## Pd$_2$Si in P-62m, random distribution of interstitial oxygen, defect-to-lattice-site ratio 3.2:100
GGA-PBEsol results
remark: many defects may have changed form on relaxing; a cell changed shape, which a film might not allow
closest O···O contact: 3.18 Å
minimum O–Si nearest-neighbor distance: 1.70 Å
minimum O–Pd nearest-neighbor distance: 2.22 Å
closest Si···Si contact: 2.91 Å
minimum Si–Pd nearest-neighbor distance: 2.31 Å
closest Pd···Pd contact: 2.64 Å

## TiC in Fm-3m, randomly placed O atoms on C sites, 2.9 per 100 lattice sites, or 6% of the C sites
GGA-PBEsol results
closest O···O contact: 2.97 Å
minimum O–C nearest-neighbor distance: 2.99 Å
minimum O–Ti nearest-neighbor distance: 2.10 Å
closest C···C contact: 3.00 Å
minimum C–Ti nearest-neighbor distance: 2.06 Å
closest Ti···Ti contact: 2.97 Å

## Ni$_2$Si in Pnma, random distribution of interstitial oxygen, defect-to-lattice-site ratio 12.0:100
GGA-PBEsol results
remark: a cell changed shape, which a film might not allow; not fully relaxed
closest O···O contact: 2.78 Å
minimum O–Si nearest-neighbor distance: 1.72 Å
minimum O–Ni nearest-neighbor distance: 1.93 Å
closest Si···Si contact: 2.86 Å
minimum Si–Ni nearest-neighbor distance: 2.17 Å
closest Ni···Ni contact: 2.36 Å

## Mo$_2$N in I4$_1$/amd, randomly distributed substitutional O on N sites, defect-to-lattice-site ratio 3.1:100, corresponding to 9% of the nitrogen positions
GGA-PBEsol results
remark: the perfect host distorts too; even the perfect host changes shape in PBEsol, so it may not keep this structure
closest O···O contact: 3.04 Å
minimum O–N nearest-neighbor distance: 2.70 Å
minimum O–Mo nearest-neighbor distance: 2.09 Å
closest N···N contact: 2.76 Å
minimum N–Mo nearest-neighbor distance: 2.04 Å
closest Mo···Mo contact: 2.62 Å

## a-Cu$_{80}$O$_{20}$, formed by rapid cooling of the melt
GGA-PBEsol results
remark: a learned potential made the glass
O–O distance of closest approach: 2.70 Å
shortest O–Cu nearest-neighbor distance: 1.80 Å
Cu–Cu distance of closest approach: 2.31 Å

## Mo in Im-3m, random distribution of interstitial oxygen, defect-to-lattice-site ratio 3.0:100
GGA-PBEsol results
closest O···O contact: 2.56 Å
minimum O–Mo nearest-neighbor distance: 1.95 Å
closest Mo···Mo contact: 2.43 Å

## NiSi2 in Fm-3m, randomly placed interstitial O atoms, 12.1 per 100 lattice sites
GGA-PBEsol results
remark: many defects may have changed form on relaxing; not fully relaxed
closest O···O contact: 2.41 Å
minimum O–Ni nearest-neighbor distance: 1.88 Å
minimum O–Si nearest-neighbor distance: 1.64 Å
closest Ni···Ni contact: 2.84 Å
minimum Ni–Si nearest-neighbor distance: 2.11 Å
closest Si···Si contact: 2.30 Å

## Ru in P6$_3$/mmc, random distribution of interstitial oxygen, defect-to-lattice-site ratio 3.1:100
GGA-PBEsol results
closest O···O contact: 3.69 Å
minimum O–Ru nearest-neighbor distance: 1.87 Å
closest Ru···Ru contact: 2.35 Å

## amorphous Rh80O20, melt-quenched
GGA-PBEsol results
remark: a learned potential made the glass
O–O distance of closest approach: 2.43 Å
shortest O–Rh nearest-neighbor distance: 1.90 Å
Rh–Rh distance of closest approach: 2.39 Å

## Rh in Fm-3m, randomly placed interstitial O atoms, 2.9 per 100 lattice sites
GGA-PBEsol results
closest O···O contact: 2.66 Å
minimum O–Rh nearest-neighbor distance: 1.87 Å
closest Rh···Rh contact: 2.43 Å

## PtSi in Pnma, random distribution of interstitial oxygen, defect-to-lattice-site ratio 12.0:100
GGA-PBEsol results
remark: the perfect host distorts too; the lattice partly rebuilt itself on relaxing; a cell changed shape, which a film might not allow; not fully relaxed
closest O···O contact: 2.49 Å
minimum O–Pt nearest-neighbor distance: 2.04 Å
minimum O–Si nearest-neighbor distance: 1.63 Å
closest Pt···Pt contact: 2.54 Å
minimum Pt–Si nearest-neighbor distance: 2.24 Å
closest Si···Si contact: 2.43 Å

## RhAl in Pm-3m, random distribution of interstitial oxygen, defect-to-lattice-site ratio 2.8:100
GGA-PBEsol results
closest O···O contact: 2.47 Å
minimum O–Al nearest-neighbor distance: 1.75 Å
minimum O–Rh nearest-neighbor distance: 2.01 Å
closest Al···Al contact: 2.73 Å
minimum Al–Rh nearest-neighbor distance: 2.33 Å
closest Rh···Rh contact: 2.72 Å

## CuAl2 in I4/mcm, randomly placed interstitial O atoms, 6.2 per 100 lattice sites
GGA-PBEsol results
closest O···O contact: 4.36 Å
minimum O–Cu nearest-neighbor distance: 3.04 Å
minimum O–Al nearest-neighbor distance: 1.88 Å
closest Cu···Cu contact: 2.35 Å
minimum Cu–Al nearest-neighbor distance: 2.45 Å
closest Al···Al contact: 2.61 Å

## TaN in P-6m2, randomly distributed substitutional O on N sites, defect-to-lattice-site ratio 2.9:100, corresponding to 6% of the nitrogen positions
GGA-PBEsol results
closest O···O contact: 4.10 Å
minimum O–N nearest-neighbor distance: 2.87 Å
minimum O–Ta nearest-neighbor distance: 2.22 Å
closest N···N contact: 2.87 Å
minimum N–Ta nearest-neighbor distance: 2.19 Å
closest Ta···Ta contact: 2.85 Å